Calculated properties

At the r²SCAN level, a C dangling bond (backed by three C, a C on a Si site of the top layer) with N in place of the C near the interface of SiO2 on the polar faces of 4H-SiC (model 4) (1.1 Å into the 4H-SiC from interface 1, the Si face, (0001), of 4H-SiC against SiO2) (remark: one site in one model; shallow levels aren't counted) shows an equilibrium charge state for E_F = E_VBM of 4H-SiC of 1 e and a stable charge state at the CBM of 4H-SiC of 0.00 e.